Calculated properties

gas-phase Rh(Me-amd)(CO)2 + Cl -> Rh(CH3NC(CH3)NCH2)(CO)2 + HCl, Me-amd: N,N'-dimethylacetamidinate by r²SCAN-D4//ωB97X-D3(BJ) (remark: the same calculation in ωB97M-V missed its lab check on transition metals' reaction enthalpies) => enthalpy change from reactants to products at 298 K -89.1 kJ mol⁻¹
the reaction Ir(cyclo[CCHCHCHCH])* → Ir* + cyclo[CCHCHCHCH]* on Ir(211) by harmonic transition-state theory on optB88-vdW//rev-vdW-DF2 (remark: the same calculation in rev-vdW-DF2 missed its lab check on barriers; an adsorbate's ring lies on the surface, and has nearly left its metal) => log10 k_fwd (s⁻¹) at 200 °C -0.9, log10 k_fwd (s⁻¹) at 300 °C 1.6, log10 k_fwd (s⁻¹) at 400 °C 3.4
wurtzite GaN (P63mc), Li on Ga's site next to Si on Ga's site, charge +1, spin 1, about C1 symmetry, nucleus: Ga with 4 N at 1.92 to 1.98 Å, 1.94 Å from the atom with the most spin by r²SCAN on HSE06 geometries => ⁶⁹Ga quadrupole coupling constant -14.2 MHz, spin density integrated over the atom's Voronoi cell -0.006 electrons
aqueous-phase reaction of HF with the cyclic silicon nitride cluster SiF2NH(SiH2NH) that breaks the Si–N bond of SiF2-NH, 3 further explicit waters, etchant at 1 mol/L, a second alternative to the lowest path found, associative path by DLPNO-CCSD(T)/CBS//B3LYP-D4 plus ωB97M-V/SMD solvation (remark: this method missed its lab check; ωB97M-V's Si-N barriers are far below those from measured etch rates) => Gibbs free energy barrier at 25 °C (largest rise from the reactants or any preceding minimum) 77.1 kJ mol⁻¹
co-substituted antipolar Pbca-HfO2 with La at a cation fraction of 6.25% and H at an anion fraction of 3.12%, stress-free, one quasi-random Hf30La2O62H2 cell by HSE06 on r²SCAN+rVV10 geometries (remark: not checked against measurements) => computed band gap Eg (counting any defect levels) 5.68 eV
amorphous InZnO_x (In/Zn = 2/1), O atom (bonded to 3 In and 1 Zn; 3.13 Å from the defect) at an O vacancy with one H 3.3 Å away (charge -1; as H on metal; the missing O was bonded to 3 In and 1 Zn; the metals nearest to the vacant site are In at 1.8 Å, In at 1.9 Å, In at 2.0 Å, In at 3.4 Å and In at 3.5 Å) by r²SCAN (remark: not checked against measurements; a learned potential made the glass; metals trap two of the electrons, and in HSE06 such forms are almost never as stable as charge +1; without the cell's charged background, about 0.2 eV higher per unit of positive charge; with the core hole its sign may differ) => initial-state ΔBE(O 1s) vs. the O mean in the defect-free film 0.30 eV, defect-induced initial-state shift in the O 1s binding energy of the same atom 0.17 eV
θ-aluminium oxide, H_i–Va_Al pair, charge +1, spin 3/2, on the Al site with 4 O at a mean 1.77 Å, about Cs symmetry, nucleus: Al with 4 O at 1.75 to 1.80 Å, 3.38 Å from the atom with the most spin, mean of 2 alike by PBEsol on HSE06 geometries => aluminum-27 nuclear quadrupole coupling eQV_zz/h -8.08 MHz, spin density integrated over the atom's Voronoi cell -0.001 electrons
reactant complex of the gas-phase ligand exchange BHCl2 + BH3 → BH2Cl + BH2Cl, singlet by PBE0-D3(BJ)//ωB97X-D3(BJ) (remark: not checked against measurements) => enthalpy change from the free reactants at 298 K -119.0 kJ mol⁻¹
InAl3As4 (P-43m), interstitial Mg, an ordered alloy by r²SCAN with HSE06 band edges (remark: a further charge may be stable; a lower state may be missing) => most positive thermodynamically stable charge state 2 e
solid C8H18S2Te (SMILES CC(C)(C)S[Te]SC(C)(C)C), molecular crystal, space group C2/c, 2 formula units per primitive cell by r²SCAN+rVV10//rev-vdW-DF2 (remark: the same calculation in rev-vdW-DF2 missed its lab check on differences between like compounds; melting and decomposition are ignored) => log10 of the 25 °C saturation vapor pressure in Pa -0.8, log10 of the 50 °C saturation vapor pressure in Pa 0.6, log10 of the 100 °C saturation vapor pressure in Pa 2.7, log10 of the 150 °C saturation vapor pressure in Pa 4.3, sublimation temperature at 1 Torr vapor pressure 358 K
gas-phase protolysis PtH(CH3)2Cp + H2 → PtH2(CH3)Cp + CH4 by ωB97M-V//ωB97X-D3(BJ) (remark: this method missed its lab check on transition metals' reaction enthalpies) => enthalpy change from reactants to products at 298 K -80.1 kJ mol⁻¹, ΔrG(100 °C, 1 bar) -85.5 kJ mol⁻¹, ΔrG(200 °C, 1 bar) -86.6 kJ mol⁻¹, ΔrG(300 °C, 1 bar) -87.5 kJ mol⁻¹, ΔrG(400 °C, 1 bar) -88.0 kJ mol⁻¹
α-cristobalite SiO2(101) with 4.9 single silanols per nm², etch step (*O)SiF2(CH3) + HF(g) → *OH + SiF3(CH3)(g) (HF breaking the last Si-O back bond), 1.63 nm² cell by r²SCAN+rVV10 (remark: not checked against measurements) => E_ads of the reactant (negative if bound) -0.61 eV, ΣE(isolated products) − ΣE(isolated reactants) -0.08 eV, adsorbed product complex energy with respect to the isolated reactants -0.44 eV, desorption energy of the gas-phase product 0.36 eV
cubic BN (F-43m) with Cd/(Cd+B) = 1.56% (1.3×10²¹ cm⁻³), periodic array of neutral dopants, at the undoped r2SCAN lattice, no spin-orbit coupling by TASK on r²SCAN geometries (remark: not checked against measurements) => band velocity relative to the undoped band's, corrected for the dopant array's band folding, valence band, at the level one hole per dopant would reach 0.88, spectral weight remaining in the unfolded VB where the Fermi level would lie for one hole per dopant 73 %, Cd-projected weight of the valence band at the energy reached by one hole per dopant 2.6 %, pre-doping valence-band weight on the substituted host atom at the energy reached by one hole per dopant 0.2 %
the aqueous cleavage of the Si-O bond of SiF3-OAl(OH)2(H2O) (a cluster model of a silicate of Al) by HF2⁻, 3 further explicit waters, etchant at 1 mol/L, associative path by ωB97M-V/C-PCM//B3LYP-D4 (remark: this method missed its lab check; the change with temperature is unreliable; another path, with a much lower barrier, may be taken instead; the metal has fewer neighbors than in many solids, so may react far more easily than its film; the metal may hold too few waters; forms with a further bridge, which can be much lower, were left out) => log10 of the Eyring rate constant per bond (s⁻¹) at 80 °C and 1 M etchant 6.2
gaseous SnMe3(acac), name: (acetylacetonato)trimethyltin by G0W0@ωB97X-D3(BJ)//ωB97X-D3(BJ) (remark: not checked against measurements) => ionization energy of occupied level 2, counted from the highest, degenerate levels grouped 9.1 eV, ionization energy of occupied level 3, counted from the highest, degenerate levels grouped 9.8 eV, ionization energy of occupied level 4, counted from the highest, degenerate levels grouped 10.3 eV, ionization energy of occupied level 5, counted from the highest, degenerate levels grouped 11.1 eV, ionization energy of occupied level 6, counted from the highest, degenerate levels grouped 12.3 eV, ionization energy of occupied level 7, counted from the highest, degenerate levels grouped 12.7 eV
Mn on the Al site at the 180° domain boundary on the (11-20) plane in wurtzite AlN, the armchair inversion boundary, charge -1, one defect per 107 Å² of wall, wall moving held flat by LDA on r²SCAN+rVV10 geometries (remark: not checked against measurements; uncorrected for its images' field, which can attract the wall) => easier-direction activation barrier for a domain-wall step across the defect 1.846 eV, harder-direction activation barrier for a domain-wall step across the defect 1.846 eV, overall migration barrier of the domain wall past the defect in the easier direction 2.013 eV, overall migration barrier of the domain wall past the defect in the harder direction 2.013 eV
amorphous InZnO_x (In/Zn = 1/3), Zn atom (bonded to 4 O; 3.81 Å from the defect) at an O vacancy holding one H (charge +1; as H on metal; the missing O was bonded to 1 In and 3 Zn; nearest metals In at 1.8 Å, Zn at 2.1 Å, Zn at 2.2 Å, Zn at 2.2 Å and In at 3.3 Å) by r²SCAN (remark: not checked against measurements; a learned potential made the glass; without the cell's charged background, about 0.2 eV higher per unit of positive charge; with the core hole its sign may differ) => initial-state ΔBE(Zn 1s) vs. the Zn mean in the defect-free film -0.12 eV, defect-induced initial-state shift in the Zn 1s binding energy of the same atom 0.11 eV
Cl dopant at the O site of amorphous In-Zn-O with cation ratio In:Zn = 5:1, at an O site originally bonded to In at 2.04 Å, In at 2.07 Å, In at 2.11 Å by r²SCAN (remark: a learned potential made the glass; not checked against measurements; one site in one model; one of its charges may have a lower form; it settled at another place or with other bonds; in a larger cell the conduction band may take its electrons) => (1-/1+) thermodynamic transition level below the conduction band edge -2.31 eV
triclinic ordered GeSe0.75S0.25 (P-1, triclinic), point defect Bi_S, an ordered alloy, with the pure elements as reservoirs by r²SCAN+rVV10 with HSE06 band edges (remark: not checked against measurements) => E_form (EF at midgap) 1.79 eV, equilibrium charge state for a mid-gap Fermi level -1 e
amorphous HfO2 with 6.7 F atoms/nm², O atom (bonded to H and C, and to Hf of the surface; donating an H bond to F) of intact adsorbed iPrOH, coverage 0.84 per nm² by r²SCAN ΔSCF on r²SCAN+rVV10 geometries (remark: its lab check passed, but had no case like this; one small patch, and a learned potential made the glass; the surface is metastable, as it has a lower form; a bond of the surface opens) => O 1s core ionization energy (relative to the vacuum level of the surface with no adsorbate, calibrated using one experimental peak) 539.04 eV, O 1s relative binding energy (substrate line set to zero) 3.41 eV, initial-state contribution to the substrate-referenced oxygen 1s binding-energy shift 1.90 eV, final-state contribution to the O 1s core-level shift relative to the substrate peak 1.51 eV
a free-standing (-111) film of 6 cation layers cut from monoclinic (P21/c) Hf0.5Zr0.5O2, Hf and Zr in alternate planes, bare, doped with 2 Ga for Hf and 1 O vacancy per 44 Å² cell, dopants in the outermost cation layer by PBEsol on r²SCAN+rVV10 geometries (remark: not checked against measurements) => solution energy per gallium atom from β-Ga2O3, releasing monoclinic HfO2 0.460 eV per Ga, change in vacuum-level discontinuity on dopant incorporation (surface near the dopants minus remote surface) 0.16 eV
amorphous GaZnO_x (Ga/Zn = 2/1), O atom (bonded to 1 Ga and 2 Zn; 2.41 Å from the defect) at interstitial H (charge -1; as H on metal; nearest metals Zn at 1.6 Å, Zn at 1.7 Å, Zn at 2.8 Å, Ga at 3.0 Å and Zn at 3.1 Å) by HSE06 on r²SCAN geometries (remark: such values missed their lab check; a learned potential made the glass; usually not the lowest form at this charge) => ¹⁷O NMR quadrupolar coupling parameter C_Q 6.15 MHz
Ga:ZrO2 in the antipolar Pbca phase, 6.25 cation% Ga, with compensating V_O on 1.56% of O sites, clamped to the polar phase's (001) plane at +2% biaxial strain, in its own lowest orientation, one quasi-random Zr30Ga2O63 cell by DFT-LDA (remark: not checked against measurements) => energy relative to the polar orthorhombic Pca2_1 film -4.0 meV per formula unit
a-In–Ga–Zn–O with cation ratio In:Ga:Zn = 10:1:1, Zn atom (bonded to 3 O; to 4 O without the defect; 2.74 Å from the defect) at an O vacancy holding one H (charge +1; as H on metal; the missing O was bonded to 3 In and 1 Zn; nearest metals In at 2.2 Å, In at 2.3 Å, Zn at 2.7 Å, In at 2.7 Å and Zn at 3.6 Å) by r²SCAN (remark: not checked against measurements; a learned potential made the glass; without the cell's charged background, about 0.2 eV higher per unit of positive charge; with the core hole its sign may differ) => initial-state ΔBE(Zn 1s) vs. the Zn mean in the defect-free film 0.70 eV, defect-induced initial-state shift in the Zn 1s binding energy of the same atom 0.76 eV
a-Ru45Ta30N25, melt-quenched by r²SCAN on PBEsol geometries (remark: a learned potential made the glass) => approximate ruthenium share of the summed partial densities of states at the Fermi energy 73 %, approximate tantalum share of the summed partial densities of states at the Fermi energy 23 %, approximate nitrogen share of the summed partial densities of states at the Fermi energy 4 %
individual Sn atom on the (211) surface of W by GGA-PBEsol => adatom–W bond length (shortest) at the most stable site 2.83 angstrom, height h at the preferred adsorption site, above the top atom of the clean surface 1.49 angstrom, Bader charge at the most stable site -0.12 e, unsigned Hirshfeld spin moment of the adatom in its ground-state adsorption site 0.00 μB
diamond(100) slab with Cl surface coverage of 7.9 atoms per square nanometre, built from the bare (2×1) surface with symmetric dimers, removal of one surface atom as CCl4(g), 1.01 nm² cell by RPBE//r²SCAN+rVV10 (remark: not checked against measurements; an upper bound; r2SCAN+rVV10's magnetism here may be an artefact) => energy of removal at the most favourable site found, using surface ligands where any are needed 7.49 eV
a-GeO2, reaction Ge-O + HCl → Ge-Cl + H-O of one molecule with one Ge-O bond, at one 1.75 Å bond picked for a low transition state, with the attacked Ge bonded to 4 O, and the leaving O to 2 Ge at an angle of 119° to the bond by PBE0-D3(BJ) on r²SCAN+rVV10 geometries (remark: a learned potential made the glass; the highest of 3 saddles; a higher saddle may lie on the way) => computed supercell bandgap at the Γ point in the transition state 5.77 eV
reaction SiH3N(CH3)2* → SiH2N(CH3)2* + H* on Si-terminated MnP-type RhSi(011) (axes b < a < c) precovered with 3.8 CH2CHCH2 per nm², 1.58 nm² cell by r²SCAN+rVV10//rev-vdW-DF2 (remark: the same calculation in rev-vdW-DF2 missed its lab check on clean surfaces' barriers; the layer has a lower arrangement that the search missed; the layer rearranges into a higher form than its reference, and a lower one may exist) => ΔETS relative to the clean surface (gas-phase reference for both) 1.08 eV
Mo (Im-3m), Ta on Mo's site, 108-site supercell by r²SCAN => Ta Bader charge 0.60 e, closest Ta-Mo contact 2.75 angstrom, Ta off-site displacement 0.00 angstrom, coordination number of Ta 8, relaxation volume 2.0 Å³, average principal value of the force-dipole tensor 3.5 eV
*NH3 + *F → *NH2 + *HF on the mixed Al/Ru-terminated RuAl(110) surface by harmonic transition-state theory on r²SCAN+rVV10//rev-vdW-DF2 (remark: the same calculation in rev-vdW-DF2 missed its lab check on barriers; the slab's lower magnetic state isn't used) => log10 of the forward reaction rate per site in s⁻¹ at unit coverages and 200 °C -0.8, log10 of the forward reaction rate per site in s⁻¹ at unit coverages and 300 °C 1.3, log10 of the forward reaction rate per site in s⁻¹ at unit coverages and 400 °C 2.9, log10 of the reverse reaction rate per site in s⁻¹ at unit coverages and 300 °C 9.5
amorphous InZnO_x (In/Zn = 1/2), O atom (neighbours Zn at 1.86 Å (which has 3 O), Zn at 1.90 Å (4 O), Zn at 1.94 Å (4 O); 3.28 Å from the defect) at an O vacancy (charge 0; the missing O was bonded to 1 In and 3 Zn; nearest metals In at 1.3 Å, Zn at 1.7 Å, Zn at 2.4 Å, Zn at 2.6 Å and Zn at 3.5 Å), 1 eV broadening, energy scale calibrated to ZnO's measured peak by r²SCAN with half a core hole (remark: such values missed their lab check; a learned potential made the glass) => oxygen K-edge photoabsorption onset (defined by σ reaching 0.25 Mb) 530.80 eV, E_centroid (O K-edge XAS, 528–548 eV) 538.57 eV, energy of the 1st of 2 peaks in the oxygen K-edge X-ray absorption spectrum 531.5 eV, absorption peak position E_peak at the O K edge (peak 2 of 2) 536.6 eV